* pristine rutile TiO₂(110), N atom (in H3N2; bonded to 2 H and N, and to Ti of the surface) of the adsorbed product of the step N2H4 → NHNH2* + H* (N2H4 dissociates at a bond to H), surface coverage 0.87 nm⁻²: HSE06 ΔSCF on r2SCAN+rVV10 geometries (remark: the product may have lower forms) N 1s BE (vs. E_vac of the adsorbate-free surface, one-point calibration to experiment) 406.49 eV